Simulation summary

With DFT-PBEsol, we obtain for Rb2NiH4 (space group I4/mmm) (remark: doubtful) a hole effective mass mh* harmonically averaged over directions of 8.963 m0.
With DFT-PBEsol, we obtain for NaZnPbSb (space group F-43m) (remark: without LO-TO splitting) a highest-frequency Γ mode without LO–TO splitting of 143 1/cm.
Calculations on Cd2Sn2HgTe5 (space group Cm) with DFT (r2SCAN) yield a formation energy per atom of -0.3 eV atom⁻¹.
With DFT-PBEsol, we obtain for Cs2NaNbOCl5 (space group I4mm) a computed E_gap of 0.0 eV.
With DFT (LDA), we obtain for V4Mo3Fe (space group P4/mmm) a magnetization M of 0.1 μ_B/atom.
With DFT-PBEsol, we obtain for ZnPbTe2 (space group P4/mmm) (remark: without LO-TO splitting) a highest-frequency Γ mode without LO–TO splitting of 120 1/cm.
Calculations on Hf2Ir3Ni3 (space group Pmmm) (+1.5% biaxial strain in the (010) plane) with DFT (LDA) yield a computed E_gap of 0.0 eV.
Calculations on Li2MoSe4 (space group Fd-3m) with vdW-DF-C09 yield a computed Eg (direct) of 0.420 eV.
Calculations on Sc2SbTe (space group Pmmn) (on the lattice of Sc2SbSe) with r2SCAN+D3(BJ)-ATM yield a density of electronic states g(E) within roughly 0.2 eV on either side of the Fermi level of 0.415 states/eV per atom.
With TASK, we obtain for Ru3Pd3Al5Sn (space group Cmm2) (-0.5% (001) biaxial strain) a density of electronic states g(E) within roughly 0.4 eV on either side of the Fermi level of 0.216 states/eV per atom.
With TM, we obtain for NbWTe5 (space group P2_1/m) a density of electronic states g(E) within roughly 0.4 eV on either side of the Fermi level of 0.393 states/eV per atom.
Calculations on PtCo2Ni2Al5 (space group R3m) with PBEsol+DMFT yield a computed E_gap of 0.0 eV.